- tetragonal AgMg2Sn2 [#141]: DFT (PBEsol) cell parameter a 4.691 Å, c lattice constant 20.98 Å, theoretical density 5.668 g/cc, mean NN distance 2.812 Å, shortest center-to-vertex distance in the Ag coordination polyhedron 2.787 Å, distance from Ag to its farthest first-shell neighbor 2.851 Å
- tetragonal Ba2BiNbO6 [#123], P = 3 GPa: DFT (PBE) cell parameter a 4.295 Å, c lattice constant 8.574 Å, theoretical density 7.060 g/cc, mean NN distance 2.254 Å, shortest center-to-vertex distance in the Nb coordination polyhedron 1.922 Å, distance from Nb to its farthest first-shell neighbor 2.148 Å
- trigonal Hg3S8Zn5 [#156]: DFT (PBE) cell parameter a 3.978 Å, c lattice constant 26.34 Å, theoretical density 5.453 g/cc, mean NN distance 2.395 Å
- tetragonal CrN2Ti [#123], uniaxially strained by -2% along [001]: DFT (PBE) cell parameter a 2.986 Å, c lattice constant 4.099 Å, theoretical density 5.810 g/cc, mean NN distance 2.049 Å, shortest center-to-vertex distance in the Cr coordination polyhedron 2.049 Å, distance from Cr to its farthest first-shell neighbor 2.112 Å